Task: estimate the HSE06 result for the complex formed by Sn replacing Ga and an O monovacancy in InGaZnO4 (#10) (ordered-cation model, ground-state structure for each q) (remark: the pair may not be bound; not checked against measurements).
Answer: hydrostatic strain-induced shift in formation energy for charge state q = +3 at ΔV/V = -1.5%, with E_F at the valence band maximum 350 meV, hydrostatic strain-induced shift in formation energy for charge state q = +3 at ΔV/V = +1.5%, with E_F at the valence band maximum -366 meV, change in defect formation energy at -2% biaxial strain in the (001) plane for charge state +3, with the Fermi level at the VBM -390 meV, change in defect formation energy at +2% biaxial strain in the (001) plane for charge state +3, with the Fermi level at the VBM 198 meV, formation energy relative to the unstrained crystal at -1% strain under [100] uniaxial stress, charge +3, Fermi energy at the valence band edge -5 meV and formation energy relative to the unstrained crystal at +1% strain under [100] uniaxial stress, charge +3, Fermi energy at the valence band edge 0 meV